Calculated properties

At the MACE-MPA-0+D3(BJ) (machine-learned potential) level, Ba$_2$SrIn$_2$As$_3$P (Cm) shows an E$_{form}$ of -0.83 eV/atom.

According to PET-OMat-S (machine-learned potential), Mg$_2$AuGaSe$_4$ (I$\bar{4}$2m) (remark: without LO-TO splitting) has a highest phonon wavenumber at q = 0 (without LO–TO splitting) of 272 cm^-1.

At the SevenNet-l3i5 (machine-learned potential) level, the SrLa$_4$Pt$_4$(100) surface (I4/m) (film 19.1 angstroms in thickness) shows a surface energy per unit area of 0.43 J/m2.

According to DFT-HSE06, the (11-20) surface of Sr2PtNiO6 (R-3) (5.6 Å film) has a theoretical electronic band gap of 1.20 eV.

According to DFT-HSE06, LaNi$_4$Si$_2$ (I4/mcm) (remark: doubtful: it includes the strain energy of another functional's geometry) has an E$_{form}$ of -0.58 eV/atom.

According to DFT-r2SCAN, the CsYbI$_3$(001) surface (Pnma) (film 16.6 angstroms in thickness) has an electron affinity of 2.37 eV.

At the DFT-PBEsol level, Fe substituting for Rh (FeRh) in Rh$_3$Pt (Pm$\bar{3}$m) (1 in every 24 substituted) (remark: doubtful) shows a net μ$_{spin}$ per cell of 1.417 μ_B.

At the DFT-PBEsol level, LaPt$_2$Au$_2$ (Immm) shows a theoretical electronic band gap of 0.00 eV.

At the DFT (LDA) level, La$_3$Bi$_2$Te (P$\bar{3}$m1) shows a DOS within ~0.4 eV of E$_F$ of 0.448 states/eV per atom.

According to DFT-HSE06, the Y$_3$Si(010) surface (Pnma) (film 9.0 angstroms in thickness) has a DOS within ~0.2 eV of E$_F$ of 0.775 states/eV per atom.

At the DFT-r2SCAN level, ZrV$_2$ (P6$_3$/mmc) shows a DOS within ~0.4 eV of E$_F$ of 1.644 states/eV per atom.

According to WC, a neutral Ca-site vacancy (VCa) (9-fold site) in Ca$_8$Bi$_5$S (I$\bar{4}$) (28-atom simulation cell) has a DOS within ~0.4 eV of E$_F$ of 0.125 states/eV per atom.